Calculated properties

Compound; Case; Method; Energy of the S = 1 state relative to the S = 0 state [kJ/mol]; Energy of the S = 2 state relative to the S = 0 state [kJ/mol]; Energy of the S = 3 state relative to the S = 0 state [kJ/mol]; Energy of the S = 4 state relative to the S = 0 state [kJ/mol]; Energy of the S = 5 state relative to the S = 0 state [kJ/mol]
gaseous Co2(C8H12O)(CO)6 (C8H12O has SMILES C#CC1(O)CCCCC1); from the crystal with space group P-1, 4 formula units per primitive cell; r2SCAN on an unrelaxed geometry taken from a crystal; 165; 464; 813; 1182; 1540